Computed values

- AlYPAs (R3m, #160): r²SCAN+D3(BJ)-ATM harmonic average of the effective mass of holes over crystal directions 0.383 m_e
- Bi₂SnSe₂Te₂ (R3m, #160), +0.8% biaxial strain in the (0001) plane: HSE06 (remark: doubtful: the k-points may have missed a band edge, or a crossing of bands) computed minimum direct energy gap 0.198 eV
- CdZnAl4O8 (F-43m): PBEsol (remark: without LO-TO splitting) ω_max(Γ) 810 cm^-1
- Be₄CdS₂Se₃ (Imm2, #44), +1.5% uniaxial strain along [010]: HSE06 computed energy gap 3.1 eV
- RuPt (P4/mmm): r²SCAN+SOC electronic density of states near the Fermi level (within about 0.2 eV) 1.357 states/eV per atom
- Ga₂Se₃ (I4₁md, #109), +2.4% biaxial strain in the (001) plane: PET-OMAD-S (machine-learned potential) E_strained − E_unstrained 6.426 meV per atom, average of the two in-plane principal stresses (tension taken as positive) 1.497 GPa
- AlCu₂Ag (P6̄m2, #187): EAM (force field) c44 23.43 GPa, polycrystalline Poisson's ratio ν (Hill average) 0.378, polycrystalline longitudinal sound velocity 4.367 km s⁻¹, aggregate shear-wave velocity V_S 1.937 km s⁻¹, Debye characteristic temperature from elastic data 266.1 K
- Pb2Fe2OS2F2 (I4/mmm), -3% biaxial strain in the (001) plane: HSE06 net spin moment 0.9 Bohr magnetons per atom
- AlInPSb (Pmm2, #25), -1% biaxial strain in the (001) plane: r²SCAN0 computed energy gap 1.7 eV
- MnScAsO (P4/nmm, #129), -0.5% biaxial strain in the (001) plane: PBEsol+SOC net spin moment 0.4 Bohr magnetons per atom
- MoVTe4 (P-6m2): r²SCAN+rVV10 net spin moment 0.2 Bohr magnetons per atom
- ZrInNaSe₃ (P2₁/m, #11), on the lattice of AgInZrSe3: r2SCAN computed minimum direct energy gap 0.825 eV